First-principles data

compound, system, functional, remark, result
"alpha-cristobalite SiO2 (101) surface, single silanol coverage 4.9 /nm²", "reaction Hf-O-H* + SiCl4 → Hf-O-SiCl3* + HCl (next cycle's ligand exchange; following O-H* + HfCl4 → O-HfCl3* + HCl and then O-HfCl3* + H2O → O-HfCl2(OH)* + HCl and then O-HfCl2(OH)* + H2O → O-HfCl(OH)2* + HCl and then O-HfCl(OH)2* + H2O → O-Hf(OH)3* + HCl; the grafted Hf is bonded to one O and one OH of the surface), cell cross-section 1.63 nm² parallel to the surface", transition-state theory on r2SCAN+rVV10, this method missed its lab check on barriers, "log10 of the reaction rate per free site in s⁻¹ from the gas at 1 Torr and 100 °C 2.6; log10 of the reaction rate per free site in s⁻¹ from the gas at 1 Torr and 200 °C 2.2; log10 of the reaction rate per free site in s⁻¹ from the gas at 1 Torr and 300 °C 2.0; log10 of the reaction rate per free site in s⁻¹ from the gas at 1 Torr and 400 °C 1.9; lg(k/s⁻¹), intermediate → TS, at 100 °C 0.1; lg(k/s⁻¹), intermediate → TS, at 200 °C 2.7"
"Si(100)-(2×1), with one F on each dimer atom", "etch step (*Si)2(*SiF)Si• + HBr(g) → (*Si)2(*SiF)SiBr + H(g) (the dangling bond taking Br from HBr), 1.18 nm² cell", transition-state theory on HSE06-D3(BJ)//r2SCAN+rVV10, this method missed its lab check on barriers; semilocal DFT tends to lower or remove radicals' barriers, "log10 of the reaction rate per free site (s⁻¹) from the gas at 1 Torr and 25 °C -1.4; log10 of the reaction rate per free site (s⁻¹) from the gas at 1 Torr and 250 °C 1.0; log10 of the reaction rate per free site (s⁻¹) from the gas at 1 Torr and 600 °C 2.4; base-10 logarithm of the forward rate constant in s⁻¹ at 25 °C, with the adsorbed state as the initial state 3.1; base-10 logarithm of the forward rate constant in s⁻¹ at 250 °C, with the adsorbed state as the initial state 7.5; base-10 logarithm of the forward rate constant in s⁻¹ at 600 °C, with the adsorbed state as the initial state 9.9"
Si0.5Ge0.5(100)-(2×1):F (one F per dimer atom), "etch step (*Ge)(*GeF)(*Si)SiF + HF(g) → (*Ge)(*GeF)SiF2 + *SiH (HF breaking the Si-Si back bond), target Si bound before the step to F at 1.59 Å, another Si at 2.35 Å and two Ge neighbours at 2.39 and 2.47 Å, 2.35 Å bond severed, in-plane cell area 1.22 nm²", transition-state theory on rev-vdW-DF2//r2SCAN+rVV10, r2SCAN+rVV10 missed its lab check on barriers; one random arrangement of the alloy, "log10 of the reaction rate per free site in s⁻¹ from the gas phase at 1 Torr and 25 °C -14.7; log10 of the reaction rate per free site in s⁻¹ from the gas phase at 1 Torr and 250 °C -7.2; log10 of the reaction rate per free site in s⁻¹ from the gas phase at 1 Torr and 600 °C -3.1; log10 of the forward rate constant (s⁻¹) at 25 °C, starting from the adsorbed reactant -12.9; log10 of the forward rate constant (s⁻¹) at 250 °C, starting from the adsorbed reactant -1.9; log10 of the forward rate constant (s⁻¹) at 600 °C, starting from the adsorbed reactant 3.9"